Simulation summary

amorphous InGaZnO4, Ga atom (neighbours O at 1.88, 1.92, 1.97 and 2.05 Å; H at 1.63 Å; nearest metal Zn at 2.97 Å; 1.63 Å from the defect) at an O vacancy holding one H (charge -1; as H on metal; the missing O was bonded to 2 Ga and 1 Zn; nearest metals In at 2.0 Å, In at 2.1 Å, In at 2.4 Å, Ga at 2.8 Å and Ga at 3.5 Å) by LAK ΔSCF on r2SCAN geometries (remark: not checked against measurements; a learned potential made the glass; it may ionize in a larger cell; metals trap two of the electrons, and in HSE06 such forms are almost never as stable as charge +1; without the cell's charged background, about 0.2 eV higher per unit of positive charge) => Ga 2p binding energy relative to the average for gallium in the defect-free film -0.48 eV
amorphous mixed oxide of indium, gallium and zinc in the atomic proportions 3:1:1, Ga atom (neighbours O at 1.84, 1.86, 1.91, 1.99 and 2.13 Å; nearest metal Ga at 2.95 Å), pristine, quenched model 1 by HSE06 ΔSCF on r2SCAN geometries (remark: not checked against measurements; a learned potential made the glass) => Ga 2p binding energy relative to the average for gallium in the defect-free film -0.19 eV
amorphous mixed oxide of indium, gallium and zinc in the atomic proportions 2:3:1, Ga atom (neighbours O at 1.80, 1.83 and 1.86 Å; H at 1.65 Å; nearest metal Ga at 2.89 Å; 1.61 Å from the defect) at an O vacancy holding one H (charge -1; as H on metal; the missing O was bonded to 1 In and 2 Ga; nearest metals Ga at 1.6 Å, Ga at 2.2 Å, In at 2.5 Å, Ga at 2.7 Å and Ga at 3.5 Å) by LAK ΔSCF on r2SCAN geometries (remark: not checked against measurements; a learned potential made the glass; it may ionize in a larger cell; metals trap two of the electrons, and in HSE06 such forms are almost never as stable as charge +1; without the cell's charged background, about 0.2 eV higher per unit of positive charge) => Ga 2p binding energy relative to the average for gallium in the defect-free film -0.05 eV
amorphous gallium zinc oxide with an atomic Ga:Zn ratio of 5:1, Ga atom (neighbours O at 1.84, 1.87 and 1.88 Å; H at 1.52 Å; nearest metal Zn at 2.94 Å; 1.52 Å from the defect) at an O vacancy holding one H (charge -1; as H on metal; the missing O was bonded to 3 Ga; nearest metals Ga at 1.5 Å, Ga at 1.7 Å, Ga at 2.1 Å, Ga at 3.2 Å and Ga at 3.4 Å) by HSE06 ΔSCF on r2SCAN geometries (remark: not checked against measurements; a learned potential made the glass; metals trap two of the electrons, and in HSE06 such forms are almost never as stable as charge +1; without the cell's charged background, about 0.2 eV higher per unit of positive charge) => Ga 2p binding energy relative to the average for gallium in the defect-free film -0.69 eV